crystal; system; theory; remark; core-level Zr 3d5/2 binding-energy shift (relative to the substrate's own line) [eV]; initial-state part of the Zr 3d5/2 shift (relative to the substrate's own line) [eV]; final-state (screening) part of the Zr 3d5/2 shift (relative to the substrate's own line) [eV]
hydroxylated m-ZrO2(-111) at a bridging OH coverage of 4.5 nm⁻²; "surface Zr atom (bonded to 6 O, and to F of the adsorbate; 1.5 Å below the adsorbate-free surface's top heavy atom; one of 2 alike) beside intact adsorbed WF6, θ = 0.75 nm⁻²"; r2SCAN ΔSCF on r2SCAN+rVV10 geometries; "its lab check passed, but had no case like this; a bond of the surface opens; less sure for a transition metal in a compound"; 0.21; 0.07; 0.14